{"formula": "Ba2CePaN4", "sg": "P2/m", "xc": "HSE", "calculated Eg [eV]": 0.00}
{"formula": "Cs2LiIrF6", "sg": "Fm-3m, cubic", "xc": "r²SCAN", "calculated Eg [eV]": 2.77}